We ran PBE0-D3(BJ) on gaseous Si5H12 and found that its Si-Si distance (centre to ligand) is 2.336 Å, its intrinsic atomic orbital charge on the central Si is -0.14 e and its Bader charge on the central Si is -0.01 e.
We ran B3LYP-D4/C-PCM on the third transition state in the aqueous cleavage of the Si-Si bond of Si(SiH3)(OH)2-SiH3 (a cluster model of silicon) by OH⁻ with N(CH3)4⁺ (3 further explicit waters, etchant at 1 mol/L, its parts already together, associative path; at this point: H transfer) and found that its Si-Si distance (bond to the leaving group) is 4.117 Å and its magnitude of the imaginary frequency is 1058 cm-1.
When the oxidative addition Ru(CO)4(g) + Si2H6(g) → Ru(SiH3)2(CO)4(g) is calculated with ωB97X-D3(BJ), the Si-Si distance (broken bond, in the product) is 3.15 Å, the Si-Si Mayer bond order (broken bond, in the product) is 0.07, the Ru-Si distance (new bond in the product) is 2.45 Å, the Ru-Si Mayer bond order (new bond in the product) is 0.79 and the Hirshfeld charge on the Ru in the product is 0.16 e.
When the second transition state in the aqueous cleavage of the Si-Si bond of Si(OSiH3)(SiH3)(OH)-SiH3 (a cluster model of silicon with oxygen) by water (3 further explicit waters, in pure water, associative path; at this point: Si-Si breaks) is calculated with B3LYP-D4/C-PCM, the Si-Si distance (bond to the leaving group) is 2.980 Å and the magnitude of the imaginary frequency is 90 cm-1.
We ran B3LYP-D4/C-PCM on the transition state in the aqueous cleavage of the Si-Si bond of SiH2(SiH3)-SiH3 (a cluster model of silicon) by water (helped by H3PO4) (3 further explicit waters, etchant at 1 mol/L, direct path with no adduct; at this point: Si-O forms, Si-Si breaks and 3 H transfers) and found that its Si-Si distance (bond to the leaving group) is 2.926 Å, its magnitude of the imaginary frequency is 71 cm-1, its Si-O distance (forming bond) is 1.765 Å and its angle between the forming bond and the bond to the leaving group is 175 degrees.
We ran B3LYP-D4/C-PCM on the first transition state in the aqueous oxidation of the Si-Si bond of SiH2(OH)-Si(GeH3)3 (a cluster model of SiGe) by HO2⁻ (3 further explicit waters, etchant at 1 mol/L, multistep oxidation; at this point: Si-O forms) and found that its Si-Si distance (bond to the leaving group) is 2.350 Å, its magnitude of the imaginary frequency is 66 cm-1, its Si-O distance (forming bond) is 2.249 Å and its angle between the forming bond and the bond to the leaving group is 84 degrees.
When the first intermediate in the aqueous cleavage of the Si-Si bond of SiH(SiH3)(OH)-SiH3 (a cluster model of silicon) by HF2⁻ (3 further explicit waters, etchant at 1 mol/L, associative path; at this point: adduct) is calculated with B3LYP-D4/C-PCM, the Si-Si distance (bond to the leaving group) is 2.357 Å, the Si-F distance (new bond) is 1.886 Å and the angle between the new bond and the bond to the leaving group is 87 degrees.
We ran B3LYP-D4/C-PCM on the fourth transition state in the aqueous cleavage of the Si-Si bond of Si(OH)3-SiH2OH (a cluster model of silicon) by water (3 further explicit waters, in pure water, associative path; at this point: 3 H transfers) and found that its Si-Si distance (bond to the leaving group) is 3.860 Å and its magnitude of the imaginary frequency is 882 cm-1.
We ran B3LYP-D4/C-PCM on the second transition state in the aqueous cleavage of the Si-Si bond of SiH2(OH)-Si(SiH3)3 (a cluster model of silicon) by water (3 further explicit waters, in pure water, direct path with no adduct; at this point: H transfer) and found that its Si-Si distance (bond to the leaving group) is 4.480 Å and its magnitude of the imaginary frequency is 628 cm-1.
We ran B3LYP-D4/C-PCM on the intermediate in the aqueous cleavage of the Si-Si bond of Si(OH)-Si across the dimer of a nine-atom cage cut from Si(100) and capped with H (a cluster model of silicon) by water (3 further explicit waters, in pure water, direct path with no adduct; at this point: with the bond broken and a new group on the center) and found that its Si-Si distance (bond to the leaving group) is 4.046 Å.
When the second transition state in the aqueous cleavage of the Si-Si bond of SiF3-SiH3 (a cluster model of silicon) by HF2⁻ (3 further explicit waters, etchant at 1 mol/L, associative path; at this point: Si-F forms and H transfer) is calculated with B3LYP-D4/C-PCM, the Si-Si distance (bond to the leaving group) is 2.355 Å, the magnitude of the imaginary frequency is 171 cm-1, the Si-F distance (forming bond) is 2.345 Å and the angle between the forming bond and the bond to the leaving group is 78 degrees.
We ran B3LYP-D4/C-PCM on the second intermediate in the aqueous oxidation of the Si-Si bond of SiHF2-SiH3 (a cluster model of silicon) by HO2⁻ (3 further explicit waters, etchant at 1 mol/L, multistep oxidation; at this point: with the bond whole) and found that its Si-Si distance (bond to the leaving group) is 2.359 Å.
We ran B3LYP-D4/C-PCM on the first intermediate in the aqueous cleavage of the Si-Si bond of Si(BH3⁻)(SiH3)(OH)-SiH3 (a cluster model of silicon with boron) by OH⁻ (3 further explicit waters, etchant at 1 mol/L, associative path; at this point: adduct) (remark: continuum solvation is poor at so high a charge) and found that its Si-Si distance (bond to the leaving group) is 2.564 Å.
When the second transition state in the aqueous oxidation of the Si-Si bond of Si(GeH3)(SiH3)(OH)-SiH3 (a cluster model of SiGe) by H2O2 (3 further explicit waters, etchant at 1 mol/L, multistep oxidation; at this point: Si-O forms, Si-Si breaks, O-O breaks and 2 H transfers) is calculated with B3LYP-D4/C-PCM, the Si-Si distance (bond to the leaving group) is 2.444 Å and the magnitude of the imaginary frequency is 356 cm-1.
We ran B3LYP-D4/C-PCM on the third transition state in the aqueous cleavage of the Si-Si bond of Si(SiH3)F2-SiH3 (a cluster model of silicon) by OH⁻ (3 further explicit waters, etchant at 1 mol/L, associative path; at this point: 2 H transfers) and found that its Si-Si distance (bond to the leaving group) is 4.150 Å and its magnitude of the imaginary frequency is 1185 cm-1.
We ran B3LYP-D4/C-PCM on the first intermediate in the aqueous cleavage of the Si-Si bond of SiH(OSiH3)2-SiH3 (a cluster model of silicon's native oxide) by OH⁻ (3 further explicit waters, etchant at 1 mol/L, associative path; at this point: adduct) and found that its Si-Si distance (bond to the leaving group) is 2.351 Å.
When the initial complex formed between Ni(CO)3 and Si2H6 in the gas phase before the oxidative-addition step that yields Ni(SiH3)2(CO)3 (singlet) is calculated with ωB97X-D3(BJ), the Si-Si distance (bond that the reaction breaks) is 2.32 Å, the Si-Si Mayer bond order (bond that the reaction breaks) is 0.93, the Ni-Si distance (shorter bond that the reaction forms) is 2.51 Å, the Ni-Si Mayer bond order (shorter bond that the reaction forms) is 0.39, the Ni-Si distance (longer bond that the reaction forms) is 3.50 Å and the Ni-Si Mayer bond order (longer bond that the reaction forms) is 0.05.
We ran B3LYP-D4/C-PCM on the second intermediate in the aqueous cleavage of the Si-Si bond of Si(SiH3)2(OH)-SiH3 (a cluster model of silicon) by F⁻ (no further explicit waters, etchant at 1 mol/L, associative path; at this point: with the bond broken and a new group on the center) and found that its Si-Si distance (bond to the leaving group) is 4.036 Å, its Si-F distance (new bond) is 1.649 Å and its angle between the new bond and the bond to the leaving group is 102 degrees.
We ran B3LYP-D4/C-PCM on the first transition state in the aqueous cleavage of the Si-Si bond of SiF-Si under the dimer of a nine-atom cage cut from Si(100) and capped with H (a cluster model of silicon) by HF2⁻ (3 further explicit waters, etchant at 1 mol/L, associative path; at this point: Si-F forms) and found that its Si-Si distance (bond to the leaving group) is 2.348 Å, its magnitude of the imaginary frequency is 91 cm-1, its Si-F distance (forming bond) is 2.267 Å and its angle between the forming bond and the bond to the leaving group is 81 degrees.
When the first transition state in the aqueous oxidation of the Si-Si bond of Si(BH3⁻)(SiH3)(OH)-SiH3 (a cluster model of silicon with boron) by HO2⁻ (3 further explicit waters, etchant at 1 mol/L, multistep oxidation; at this point: Si-O forms) is calculated with B3LYP-D4/C-PCM (remark: continuum solvation is poor at so high a charge), the Si-Si distance (bond to the leaving group) is 2.360 Å and the magnitude of the imaginary frequency is 61 cm-1.
We ran B3LYP-D4/C-PCM on the first transition state in the aqueous cleavage of the Si-Si bond of Si(OH)3-SiH3 (a cluster model of silicon) by water (helped by NH3) (3 further explicit waters, etchant at 1 mol/L, associative path; at this point: Si-O forms) and found that its Si-Si distance (bond to the leaving group) is 2.334 Å, its magnitude of the imaginary frequency is 162 cm-1, its Si-O distance (forming bond) is 2.364 Å and its angle between the forming bond and the bond to the leaving group is 77 degrees.
We ran B3LYP-D4/C-PCM on the first transition state in the aqueous oxidation of the Si-Si bond of Si(OH)3-SiH3 (a cluster model of silicon) by H2O2 (1 further explicit water, etchant at 1 mol/L, multistep oxidation; at this point: Si-O forms and 2 H transfers) and found that its Si-Si distance (bond to the leaving group) is 2.366 Å, its magnitude of the imaginary frequency is 274 cm-1, its Si-O distance (forming bond) is 1.888 Å and its angle between the forming bond and the bond to the leaving group is 81 degrees.
We ran ωB97X-D3(BJ) on gaseous Si(SiH3)Cl3 (name: trichloro(silyl)silane) and found that its Si-Si distance is 2.315 Å, its Si-Cl distance (center to ligand) is 2.038 Å, its Cl-Si-Cl angle (at the central atom) is 108 degrees and its Cl-Si-Si angle (at the central atom) is 111 degrees.
We ran B3LYP-D4/C-PCM on the first transition state in the aqueous cleavage of the Si-Si bond of SiH2(OH)-Si(SiH3)3 (a cluster model of silicon) by F⁻ (3 further explicit waters, etchant at 1 mol/L, associative path; at this point: Si-F forms) and found that its Si-Si distance (bond to the leaving group) is 2.348 Å, its magnitude of the imaginary frequency is 101 cm-1, its Si-F distance (forming bond) is 2.162 Å and its angle between the forming bond and the bond to the leaving group is 82 degrees.
We ran B3LYP-D4/C-PCM on the second intermediate in the aqueous cleavage of the Si-Si bond of SiH2-SiH2 in the ring SiH2(SiH2)3 (a cluster model of amorphous silicon) by HF (3 further explicit waters, etchant at 1 mol/L, associative path; at this point: with the bond broken and a new group on the center) and found that its Si-Si distance (bond to the leaving group) is 4.265 Å, its Si-F distance (new bond) is 1.654 Å and its angle between the new bond and the bond to the leaving group is 76 degrees.
When the transition state of the gas-phase oxidative addition Co(CO)2(NO) + Si2H6 → Co(SiH3)2(CO)2(NO) (singlet path, step 1 of 2) is calculated with ωB97X-D3(BJ) (remark: spin-contaminated), the Si-Si distance (bond that the reaction breaks) is 2.38 Å, the Si-Si Mayer bond order (bond that the reaction breaks) is 0.82, the Co-Si distance (shorter bond that the reaction forms) is 2.57 Å, the Co-Si Mayer bond order (shorter bond that the reaction forms) is 0.32, the Co-Si distance (longer bond that the reaction forms) is 2.79 Å and the Co-Si Mayer bond order (longer bond that the reaction forms) is 0.24.
When the second intermediate in the aqueous cleavage of the Si-Si bond of SiH2(OH)-SiH2OH (a cluster model of silicon) by OH⁻ (3 further explicit waters, etchant at 1 mol/L, associative path; at this point: with the bond broken and a new group on the center) is calculated with B3LYP-D4/C-PCM, the Si-Si distance (bond to the leaving group) is 4.138 Å.
When the first transition state in the aqueous oxidation of the Si-Si bond of SiH2(OH)-SiH3 (a cluster model of silicon) by peracetic acid (3 further explicit waters, etchant at 1 mol/L, multistep oxidation; at this point: Si-O forms and 2 H transfers) is calculated with B3LYP-D4/C-PCM, the Si-Si distance (bond to the leaving group) is 2.353 Å, the magnitude of the imaginary frequency is 548 cm-1, the Si-O distance (forming bond) is 1.987 Å and the angle between the forming bond and the bond to the leaving group is 92 degrees.
When the second transition state in the aqueous cleavage of the Si-Si bond of Si(OH)3-SiH3 (a cluster model of silicon) by HF with acetic acid (3 further explicit waters, etchant at 1 mol/L, its parts already together, associative path; at this point: Si-Si breaks and H transfer) is calculated with B3LYP-D4/C-PCM, the Si-Si distance (bond to the leaving group) is 3.344 Å and the magnitude of the imaginary frequency is 90 cm-1.
When the second intermediate in the aqueous cleavage of the Si-Si bond of Si(OH)F2-SiH3 (a cluster model of silicon) by F⁻ (3 further explicit waters, etchant at 1 mol/L, associative path; at this point: with the bond broken and a new group on the center) is calculated with B3LYP-D4/C-PCM, the Si-Si distance (bond to the leaving group) is 4.183 Å.
When the third intermediate in the aqueous cleavage of the Si-Si bond of SiH3-SiH3 (a cluster model of silicon) by F⁻ (3 further explicit waters, etchant at 1 mol/L, associative path; at this point: with the bond broken and a new group on the center) is calculated with B3LYP-D4/C-PCM, the Si-Si distance (bond to the leaving group) is 4.383 Å.
We ran ωB97X-D3(BJ) on the transition state of the gas-phase oxidative addition Rh(acac) + Si2H6 → Rh(SiH3)2(acac) (singlet path, step 2 of 2; acac: acetylacetonate) and found that its Si-Si distance (bond that the reaction breaks) is 2.66 Å, its Si-Si Mayer bond order (bond that the reaction breaks) is 0.43, its Rh-Si distance (shorter bond that the reaction forms) is 2.12 Å, its Rh-Si Mayer bond order (shorter bond that the reaction forms) is 1.14, its Rh-Si distance (longer bond that the reaction forms) is 2.35 Å and its Rh-Si Mayer bond order (longer bond that the reaction forms) is 0.76.